Calculated properties

compound & space group & case & functional & remark & result \\
\hline
amorphous Si3N4 with 4.3 NH2 and 4.3 NH per nm² & - & reaction N-H* + BuCHCH2 → N-(BuCHCH2·H)* (BuCHCH2 = 1-hexene), 1.16 nm² cell, gas at 10 Pa & transition-state theory on r2SCAN+rVV10 & this method missed its lab check on sticking probabilities; its edge-sharing tetrahedra may be unusually reactive; one patch of a glass that a learned potential made; the slab has a lower form & activation energy of the reaction from the adsorbed state, from the local Arrhenius slope at 250 °C 1.94 eV; log10(ν / s⁻¹) of the reaction out of the adsorbed state at 250 °C 10.4; log k (base 10, k in s⁻¹) for the surface reaction from the adsorbed state at 250 °C -8.2; base-10 logarithm of the reverse rate coefficient in s⁻¹ at 250 °C -9.6; log10 of the reaction probability at 250 °C -19.8 \\
Cu2O(100) model of the Cu native oxide, with 5.6 bridging OH sites per nm² & - & reaction [C2H3O2]* + HfCl4 → Cl* + [C2H3O2]HfCl3* at a full inhibitor layer of acetic acid (bound by AcOH + OH* → C2H3O2* + H2O; 5.6 per nm²), less one molecule per cell,, 1.43 nm² cell, gas at 10 Pa & transition-state theory on optB88-vdW//r2SCAN+rVV10 & not checked against measurements; the product can fall back, so it assumes a further step that takes 1 s; with estimated vibrations & base-10 logarithm of the per-site net rate in s⁻¹ at 150 °C, assuming no competing reactions -5.4; base-10 logarithm of the per-site net rate in s⁻¹ at 250 °C, assuming no competing reactions -4.4; base-10 logarithm of the per-site net rate in s⁻¹ at 350 °C, assuming no competing reactions -4.0 \\
gas-phase dissociative ionization e⁻ + ZrCp2Cl → ZrCpCl + Cp⁺ + 2 e⁻ & - & - & B2GP-PLYP-D3(BJ)//ωB97X-D3(BJ) & not checked against measurements & Eth (thermochemical, 0 K) 12.87 eV \\
reaction Ru(Me-amd)2(CO)* → Ru(Me-amd)2* + CO* on Ru(0001) & - & Me-amd: N,N'-dimethylacetamidinate & r2SCAN+rVV10//rev-vdW-DF2 & the same calculation in rev-vdW-DF2 missed its lab check; an earlier saddle may be higher & activation barrier relative to the adsorbed reactant 0.40 eV \\
amorphous In-Zn oxide (In:Zn = 1:2) & - & In atom (bonded to 5 O and 1 H; to 6 O without the defect; 2.21 Å from the defect) at an O vacancy holding two H (charge +2; as one H on metal and a hydroxyl; the missing O was bonded to 2 In and 2 Zn; nearest metals Zn at 1.9 Å, In at 2.0 Å, In at 2.3 Å, Zn at 3.0 Å and Zn at 3.5 Å) & LAK on r2SCAN geometries & such values missed their lab check, which had only other elements; a learned potential made the glass & ¹¹⁵In quadrupolar coupling constant C_Q 130 MHz \\
amorphous In-Ga-Zn oxide (In:Ga:Zn = 3:1:2) & - & In atom (bonded to 7 O; to 6 O without the defect; 2.64 Å from the defect) at interstitial H (charge -1; as a hydroxyl; nearest metals Ga at 2.4 Å, In at 2.6 Å, Zn at 2.7 Å, In at 2.7 Å and In at 2.9 Å) & HSE06 on r2SCAN geometries & such values missed their lab check, which had only other elements; a learned potential made the glass; metals trap two of the electrons, and in HSE06 such forms are almost never as stable as charge +1; includes a lasting rearrangement of the glass; the sign means little, as η is near 1 & ¹¹⁵In quadrupolar coupling constant C_Q -281 MHz \\
hydroxylated m-HfO2(-111) with terminal and bridging OH coverages of 2.3 and 2.3 nm⁻² & - & Hf atom (in C12H15HfO; bonded to O and 10 C, and to O of the surface) of the adsorbed product of the step O-Hf(MeCp)2(OMe)* + H2O → O-Hf(MeCp)2(OH)* + MeOH (earlier: Hf(MeCp)2Me(OMe) binds at O-H and loses Me as CH4), coverage 0.76 per nm² & r2SCAN on r2SCAN+rVV10 geometries & the product may have lower forms & initial-state Bader charge of Hf (no core hole) 2.31 e; q_Bader(Hf) with the core hole (hole charge included) 2.27 e; extra electrons in the adsorbate's Bader volumes with the core hole relative to the ground state (overestimate of charge transfer) 0.27 \\
a free-standing (011) film of 8 cation layers cut from monoclinic (P21/c) Hf0.5Zr0.5O2 & - & Hf and Zr in alternate planes, with 2 H2O taken up on each face per 38 Å² cell & r2SCAN+rVV10 & not checked against measurements; sensitive to the arrangement of H & average cation Bader charge in cation layer 1 (counted from the surface with the higher vacuum level) 2.67 e; average cation Bader charge in cation layer 2 (counted from the surface with the higher vacuum level) 2.67 e; average cation Bader charge in cation layer 3 (counted from the surface with the higher vacuum level) 2.66 e; average cation Bader charge in cation layer 4 (counted from the surface with the higher vacuum level) 2.66 e; average cation Bader charge in cation layer 5 (counted from the surface with the higher vacuum level) 2.66 e; average cation Bader charge in cation layer 6 (counted from the surface with the higher vacuum level) 2.66 e \\
Ti5Si3 & P6_3/mcm & vacancy-assisted Li migration, on Ti's site, paired with a vacancy of Ti & PBEsol on r2SCAN geometries & not checked against measurements; activation energies built on it missed their lab check & activation energy for migration in the [001] direction 2.51 eV; upper bound on the 3D migration barrier 2.75 eV; highest saddle-point energy for solute jumps, relative to the most stable solute–vacancy pair 1.60 eV \\
gaseous SnH2(OH2) & - & name: aquadihydridotin & ωB97M-V//ωB97X-D3(BJ) & - & weight of Sn-centered 5p orbitals in the vertical-ionization hole orbital 54 %; weight of Sn-centered 5s orbitals in the vertical-ionization hole orbital 23 %; weight of H-centered 1s orbitals in the vertical-ionization hole orbital 21 %; √⟨r²⟩ of the orbital emptied upon vertical ionization 1.8 angstrom \\
F substituting for O in amorphous Al2O3 sandwiched between Ru(0001) electrodes & - & 2.4 Å from the electrode's outer plane at interface 1, at a site bonded to 2 Al + 1 Ru, 10.5×10¹³ per cm² & LAK & one site in one model & defect-to-electrode electron transfer (Bader charge analysis) 0.53; QTAIM atomic charge of F -0.95 e \\
rutile phase of TiO2 & - & (111) film strained 50% of the way to the lattice of RhO2, space group C2/m & r2SCAN+rVV10 & not checked against measurements; its symmetry isn't settled & O contribution to the valence band maximum 0.98; Ti character of the CBM 0.97 \\